With HSE, we obtain for LaGdCo₆B₄ (No. 191) (remark: doubtful) an energy of mixing from GdCo3B2 and LaCo3B2 in the P6/mmm structure of -38.96 meV/atom.